First-principles data

PBEsol run on (101) PrCo2B2 surface [I4/mmm], 6.6 Å thin film finished: calculated band gap = 0.0 eV
HSE06 run on Li12BiSb3 [Imm2] finished: calculated band gap = 0.9 eV
r2SCAN run on La4Y3ScO12 [P-1] finished: calculated band gap = 4.8 eV
HSEsol+SOC run on (100) MoPt2 surface [Immm], 9.6 Å thin film finished: calculated band gap = 0.0 eV
r2SCAN+rVV10 run on (010) Mo3Ag surface [Cmmm], 8.7 Å thin film finished: calculated band gap = 0.0 eV
PBEsol+DMFT run on (11-20) BaTaRhO6 surface [P312], 7.9 Å thin film finished: calculated band gap = 0.0 eV
HSE06 run on (010) MgCd2STe2 surface [Imm2], 6.6 Å thin film finished: calculated band gap = 2.5 eV
LDA run on (11-20) In2AlN3 surface [P-3m1], 7.9 Å thin film finished: calculated band gap = 0.0 eV
r2SCAN run on (110) Sc2ZrPd3 surface [P4/mmm], 9.1 Å thin film finished: calculated band gap = 0.0 eV
r2SCAN+rVV10 run on (11-20) MoRhCo2 surface [P3m1], 4.0 Å thin film finished: calculated band gap = 0.0 eV
DD-RSH-CAM run on K3ScH2F4 [C2/m] finished: calculated band gap = 8.3 eV
evGW0@PBEsol run on Ag2B2SSe3 [P1] finished: calculated band gap = 2.5 eV
HSE12s+SOC run on (110) K5AuCl4 surface [C2/m], 12.6 Å thin film finished: calculated band gap = 3.7 eV
r2SCAN+rVV10 run on Ni6SiS2 [I4mm] finished: calculated band gap = 0.0 eV
PBE0@PBE run on GeSiO4 [Pc] finished: calculated band gap = 7.1 eV
PBEsol run on LaCdGa3 [F222] (remark: doubtful: it relaxed to a cell whose proportions differ from the given one's by over 8%) finished: calculated band gap = 0.0 eV